{"compound": "cesium trichlorocobaltate(II) (CsCoCl3)", "space_group": "P6_3/mmc", "method": "r2SCAN+U+rVV10", "current spin polarization along the optimal direction [%]": 0.0, "max. AM spin splitting [eV]": 0.00, "average altermagnetic (AM) splitting of opposite-spin bands [eV]": 0.000, "energy of the lowest non-altermagnetic order relative to the lowest altermagnetic order [meV per magnetic atom]": -0.2}
{"compound": "GaCoDy3S7", "space_group": "P6_3", "method": "r2SCAN", "current spin polarization along the optimal direction [%]": 0.0, "max. AM spin splitting [eV]": 0.00, "average altermagnetic (AM) splitting of opposite-spin bands [eV]": 0.000, "energy of the lowest non-altermagnetic order relative to the lowest altermagnetic order [meV per magnetic atom]": -5.6}